| Crystal | Functional | Remark | Adsorption free energy in the harmonic approximation at 200 °C and 10 Pa [eV] | Adsorption free energy in the harmonic approximation at 300 °C and 10 Pa [eV] | Adsorption free energy in the harmonic approximation at 400 °C and 10 Pa [eV] |
|---|---|---|---|---|---|
| SiO(ads) on Si-terminated TiSi2(111), C54 phase | RPBE//rev-vdW-DF2 | the same calculation in rev-vdW-DF2 missed its lab check on binding energies | -0.47 | -0.22 | 0.03 |
| Mo(CO)6 adsorbate on Mo(110) | r2SCAN+rVV10//rev-vdW-DF2 | the same calculation in rev-vdW-DF2 missed its lab check on binding energies | -3.82 | -3.50 | -3.19 |
| CH3N(CH3)CH2C(CH3)O on Al/Ni-terminated NiAl(110) | rev-vdW-DF2 | this method missed its lab check on binding energies | 0.02 | 0.35 | 0.68 |
| CH3C(O)NCH2 adsorbed on Ru(0001) | optB88-vdW//rev-vdW-DF2 | the same calculation in rev-vdW-DF2 missed its lab check on binding energies | -1.38 | -1.08 | -0.78 |
| HCl on Si-terminated tetragonal MoSi2(112) | r2SCAN+rVV10//rev-vdW-DF2 | the same calculation in rev-vdW-DF2 missed its lab check on binding energies | 0.67 | 0.87 | 1.06 |
| (CH3)3CNH2 adsorbed on Ni(111) | r2SCAN+rVV10//rev-vdW-DF2 | the same calculation in rev-vdW-DF2 missed its lab check on binding energies | -0.04 | 0.22 | 0.48 |
| CH3Br adsorbed on the Si-terminated TaSi2(10-12) surface | optB88-vdW//rev-vdW-DF2 | the same calculation in rev-vdW-DF2 missed its lab check on binding energies | 0.66 | 0.88 | 1.09 |
| Al(N(CH3)2)(CH3)2 adsorbed at the (110) face of Al3Ti with Al termination | r2SCAN+rVV10//rev-vdW-DF2 | the same calculation in rev-vdW-DF2 missed its lab check on binding energies; some starts fell apart, so it may be short-lived | -0.36 | -0.05 | 0.26 |